Simulation summary

| Crystal | Space group | Method | Surface energy [J/m^2] |
|---|---|---|---|
| (001) orthorhombic LuLaTe6 surface | Amm2 | r²SCAN+rVV10 | 0.19 |